{"formula": "(2 1 0)-oriented cubic La₃MgN surface", "sg": "Pm3̄m", "xc": "r²SCAN+rVV10", "E_surf [J/m^2]": 1.04}
{"formula": "(112̄1)-oriented hexagonal ZnTe surface", "sg": "P6₃mc", "xc": "r²SCAN+rVV10", "E_surf [J/m^2]": 0.47, "expt.": "ZnTe (F-43m): surface energy = 0.56 J/m² ((110) face, fracture energy, fracture experiments)"}
{"formula": "(101̄2)-oriented hexagonal Zr₅Ir₃ surface", "sg": "P6₃/mcm", "xc": "r2SCAN meta-GGA", "E_surf [J/m^2]": 1.70}
{"formula": "(1 1 0)-oriented orthorhombic YAu surface", "sg": "Cmcm", "xc": "r²SCAN+rVV10", "E_surf [J/m^2]": 1.39}
{"formula": "(1 1 0)-oriented orthorhombic CsDyBeTe₃ surface", "sg": "Cmcm", "xc": "r2SCAN meta-GGA", "E_surf [J/m^2]": 0.28}
{"formula": "(101̄1)-oriented rhombohedral PdAl₄Si surface", "sg": "R3̄m", "xc": "r2SCAN meta-GGA", "E_surf [J/m^2]": 1.14}
{"formula": "(0 0 1)-oriented tetragonal Ta₃Te₂ surface", "sg": "I4/mmm", "xc": "vdW-DF-cx", "E_surf [J/m^2]": 0.26}
{"formula": "(0001)-oriented hexagonal Th₅Ge₃ surface", "sg": "P6₃/mcm", "xc": "r²SCAN+rVV10", "E_surf [J/m^2]": 1.42}
{"formula": "(0 0 1)-oriented monoclinic Ag₂SiS₃ surface", "sg": "P2₁/c", "xc": "r2SCAN meta-GGA", "remark": "may be polar", "E_surf [J/m^2]": 0.65}
{"formula": "(1 0 1)-oriented tetragonal CaSb₂Se₂F₄ surface", "sg": "I4/mmm", "xc": "r2SCAN meta-GGA", "remark": "perhaps lowered by a distortion", "E_surf [J/m^2]": 0.25}
{"formula": "(3 1 0)-oriented zircon-type LuPO₄ surface", "sg": "I4₁/amd", "xc": "r2SCAN meta-GGA", "E_surf [J/m^2]": 1.00}
{"formula": "(2 0 1̄)-oriented monoclinic Th₂NiRu surface", "sg": "P2₁/m", "case": "spin-restricted", "xc": "r2SCAN meta-GGA", "E_surf [J/m^2]": 1.20}
{"formula": "(0001)-oriented rhombohedral Hf₂Te₃ surface", "sg": "R3̄", "xc": "r²SCAN+rVV10", "E_surf [J/m^2]": 0.78}
{"formula": "(3 1 1̄)-oriented monoclinic ScMoN₂ surface", "sg": "C2/m", "xc": "r2SCAN meta-GGA", "E_surf [J/m^2]": 1.44}
{"formula": "HfZr3", "sg": "P6/mmm", "case": "(40-41) surface", "xc": "r2SCAN meta-GGA", "E_surf [J/m^2]": 1.92}
{"formula": "(1 0 1)-oriented monoclinic Ti₃Ta₂C₄ surface", "sg": "C2/m", "xc": "r2SCAN meta-GGA", "E_surf [J/m^2]": 2.26}